Computed values

Q: What does DFT (r2SCAN) give for a (0001) slab of AlO3V (R-3, no. 148) (18.2 Å film)?
A: The density of states within about 0.2 eV of the Fermi level is 0.414 states/eV per atom, the spin polarisation near the Fermi level is 100 % and the largest spin moment on one atom is 1.825 μB.

Q: What does DFT (r2SCAN) give for a (10-10) slab of C14 Os2Y (13.6 Å film)?
A: The density of states within about 0.2 eV of the Fermi level is 1.096 states/eV per atom.

Task: estimate the BLYP result for a (11-20) slab of AgAuIn (R3m, no. 160) (6.2 Å film) (remark: doubtful: the k-mesh, or the interpolation on it, may be too coarse).
Answer: density of states within about 0.2 eV of the Fermi level 0.392 states/eV per atom

Q: What does DFT (r2SCAN) give for a sheet of PtTe (R-3m) (3 layers)?
A: The density of states within about 0.2 eV of the Fermi level is 0.458 states/eV per atom.